{"formula": "Sr3(BO3)As", "sg": "P63/mmc, No. 194", "xc": "r2SCAN+rVV10", "shear modulus [GPa]": 42, "tensile modulus [GPa]": 103}
{"formula": "Pd6Cu7", "sg": "I4/mmm, No. 139", "xc": "DFT-r2SCAN", "shear modulus [GPa]": 51, "tensile modulus [GPa]": 139}
{"formula": "LaZnPO", "sg": "P4/nmm", "xc": "r2SCAN+rVV10", "shear modulus [GPa]": 48, "tensile modulus [GPa]": 120}
{"formula": "Ti3N", "sg": "R-3c", "xc": "DFT-r2SCAN", "shear modulus [GPa]": 88, "tensile modulus [GPa]": 224}
{"formula": "Pu6Tl2C", "sg": "Fm-3m", "xc": "DFT-r2SCAN", "shear modulus [GPa]": 36, "tensile modulus [GPa]": 91}
{"formula": "PbSnS2", "sg": "P21/m, No. 11", "xc": "r2SCAN+rVV10", "shear modulus [GPa]": 20, "tensile modulus [GPa]": 50}
{"formula": "orthorhombic CaVO3", "sg": "Pnma, No. 62", "xc": "r2SCAN+U", "shear modulus [GPa]": 100, "tensile modulus [GPa]": 255}
{"formula": "MgFeSi2O6", "sg": "C2/c", "xc": "r2SCAN+U", "shear modulus [GPa]": 52, "tensile modulus [GPa]": 137}